According to DFT (PBEsol), polar o-Hf0.5Zr0.5O2 with 6.25% of the cations replaced by Lu and 1.56% of the O sites left vacant as compensation ((111) layer strained biaxially by 0%, random alloy modelled by a single Hf15Zr15Lu2O63 SQS, no domain walls, long axis as 1 and polarization direction as 3, fluorite taken as the nonpolar reference) (remark: not checked against measurements) has a piezoelectric strain coefficient d33,f of a clamped thin film, normal to the film plane of -1.61 pm/V. According to r²SCAN+rVV10, polar o-HfO2 with 3.12% of the cations replaced by Ba and 1.56% of the O sites left vacant as compensation ((111) layer strained biaxially by +2%, random alloy modelled by a single Hf31BaO63 SQS, no domain walls, long axis as 1 and polarization direction as 3, fluorite taken as the nonpolar reference) (remark: not checked against measurements) has a piezoelectric strain coefficient d33,f of a clamped thin film, normal to the film plane of -1.61 pm/V. At the DFT-LDA level, wurtzite-phase ZnO (biaxially strained (-1%) (0001) film, monodomain state) (remark: not checked against measurements; may be wrong, to judge by measurements) shows a piezoelectric strain coefficient d33,f of a clamped thin film, normal to the film plane of 4.63 pm/V. According to r2SCAN meta-GGA, wurtzite AlN co-doped with Zn (8.33% of cation sites) and Si (8.33% of cation sites) (single-domain (0001) epitaxial film, -2% biaxial strain, alloy modeled by one Al40Zn4Si4N48 SQS) (remark: the same calculation in r2SCAN+rVV10 missed its lab check) has a piezoelectric strain coefficient d33,f of a clamped thin film, normal to the film plane of 2.34 pm/V.